Computed values

* amorphous InGaZnO4, Ga atom (bonded to 4 O; 3.93 Å from the defect) at interstitial H (charge -1; as H on metal; nearest metals Zn at 1.7 Å, Zn at 1.7 Å, Ga at 2.8 Å, Zn at 3.4 Å and Ga at 3.5 Å): r2SCAN (remark: not checked against measurements; a learned potential made the glass; usually not the lowest form at this charge; includes a lasting rearrangement of the glass; without the cell's charged background, about 0.2 eV higher per unit of positive charge; with the core hole its sign may differ) Ga 1s BE shift (initial state only) vs. mean Ga BE of the defect-free film -0.38 eV, ΔE_B(Ga 1s, initial state) with respect to the same site in the defect-free cell -0.05 eV
* amorphous Ga2O3, Ga atom (bonded to 4 O; 3.39 Å from the defect) at interstitial H (charge +1; as a hydroxyl; nearest metals Ga at 2.4 Å, Ga at 2.6 Å, Ga at 2.6 Å, Ga at 3.1 Å and Ga at 3.4 Å): r2SCAN (remark: not checked against measurements; a learned potential made the glass; includes a lasting rearrangement of the glass; without the cell's charged background, about 0.2 eV higher per unit of positive charge; with the core hole its sign may differ) Ga 1s BE shift (initial state only) vs. mean Ga BE of the defect-free film 0.10 eV, ΔE_B(Ga 1s, initial state) with respect to the same site in the defect-free cell 0.03 eV
* amorphous oxide with a metal composition of In:Ga:Zn = 1:1:2, Ga atom (bonded to 4 O; 2.98 Å from the defect) at an O vacancy holding two H (charge 0; as two H on metals; the missing O was bonded to 1 In and 3 Zn; nearest metals Zn at 1.8 Å, In at 2.1 Å, Zn at 2.1 Å, Zn at 2.6 Å and Zn at 3.5 Å): r2SCAN (remark: not checked against measurements; a learned potential made the glass; with the core hole its sign may differ) Ga 1s BE shift (initial state only) vs. mean Ga BE of the defect-free film 0.52 eV, ΔE_B(Ga 1s, initial state) with respect to the same site in the defect-free cell 0.23 eV
* amorphous Ga-Zn oxide (Ga:Zn = 2:1), Ga atom (bonded to 4 O; 2.26 Å from the defect) at an O vacancy (charge 0; the missing O was bonded to 3 Ga; nearest metals Ga at 1.4 Å, Ga at 1.6 Å, Ga at 2.3 Å, Ga at 3.4 Å and Zn at 3.4 Å): r2SCAN (remark: not checked against measurements; a learned potential made the glass; with the core hole its sign may differ) Ga 1s BE shift (initial state only) vs. mean Ga BE of the defect-free film 1.19 eV, ΔE_B(Ga 1s, initial state) with respect to the same site in the defect-free cell 0.43 eV
* amorphous oxide with a metal composition of In:Ga:Zn = 3:1:1, Ga atom (with a share of the trapped electrons; neighbours O at 1.83, 1.85 and 1.90 Å; nearest metal In at 2.64 Å; 2.47 Å from the defect) at an O vacancy holding one H (charge -1; as H on metal; the missing O was bonded to 2 In and 2 Zn; nearest metals Zn at 2.0 Å, In at 2.3 Å, In at 2.4 Å, Ga at 2.5 Å and Zn at 2.6 Å): r2SCAN (remark: not checked against measurements; a learned potential made the glass; it may ionize in a larger cell; metals trap two of the electrons, and in HSE06 such forms are almost never as stable as charge +1; without the cell's charged background, about 0.2 eV higher per unit of positive charge; with the core hole its sign may differ) Ga 1s BE shift (initial state only) vs. mean Ga BE of the defect-free film -0.06 eV, ΔE_B(Ga 1s, initial state) with respect to the same site in the defect-free cell -0.17 eV
* amorphous oxide with a metal composition of In:Ga:Zn = 1:2:1, Ga atom (bonded to 4 O; 3.46 Å from the defect) at an O vacancy holding one H (charge -1; as H on metal; the missing O was bonded to 1 In, 1 Ga and 1 Zn; nearest metals In at 2.0 Å, Zn at 2.1 Å, Ga at 2.6 Å, Ga at 3.2 Å and Zn at 3.5 Å): r2SCAN (remark: not checked against measurements; a learned potential made the glass; metals trap two of the electrons, and in HSE06 such forms are almost never as stable as charge +1; includes a lasting rearrangement of the glass; without the cell's charged background, about 0.2 eV higher per unit of positive charge; with the core hole its sign may differ) Ga 1s BE shift (initial state only) vs. mean Ga BE of the defect-free film 0.08 eV, ΔE_B(Ga 1s, initial state) with respect to the same site in the defect-free cell 0.03 eV
* amorphous oxide with a metal composition of In:Ga:Zn = 1:3:2, Ga atom (with a share of the trapped electrons; neighbours O at 1.87, 1.88 and 1.97 Å; nearest metal Ga at 2.47 Å; 1.71 Å from the defect) at an O vacancy (charge 0; the missing O was bonded to 3 Ga; nearest metals Ga at 1.4 Å, Ga at 1.7 Å, Ga at 2.1 Å, Ga at 3.5 Å and Ga at 3.5 Å): r2SCAN (remark: not checked against measurements; a learned potential made the glass; with the core hole its sign may differ) Ga 1s BE shift (initial state only) vs. mean Ga BE of the defect-free film -0.12 eV, ΔE_B(Ga 1s, initial state) with respect to the same site in the defect-free cell -0.20 eV